Calculated properties

Crystal & Symmetry & Case & Functional & Remark & Result \\
\hline
tungsten dioxide & No. 136 & lattice fixed to that of GeO$_{2}$ & r2SCAN+rVV10 & - & calculated energy band gap 0.00 eV \\
BaAl$_{2}$ZrO$_{6}$ & No. 11 & at 1.5 gigapascals & PBEsol & - & maximum first-shell bond length around oxygen 1.868 Å; volumetric strain -2.066 % \\
In3B2N5 & R3m & - & PET-OMAD-S (machine-learned potential) & without LO-TO splitting & highest Γ-point phonon frequency 1230 cm-1 \\
BiSb3Te6 & - & sheet & optB88-vdW & - & calculated smallest direct gap 1.024 eV \\
Hf$_{4}$Zr$_{3}$C$_{3}$N$_{4}$ & No. 107 & ε_[100] = -2%, uniaxial & PBE & - & mean atomic volume 12.1 Å^3/atom \\
Hf$_{3}$S$_{4}$Se$_{2}$ & - & nanosheet, +0.5% in-plane uniaxial strain perpendicular to the shortest lattice vector & PBE0@PBE & - & calculated energy band gap 2.45 eV \\
B2 CaCd & - & - & CHGNet 0.3.0 (machine-learned potential) & - & mean atomic volume 28.8 Å^3/atom \\
zinc thiogallate & No. 39 & - & PBE & - & mean atomic volume 21.8 Å^3/atom \\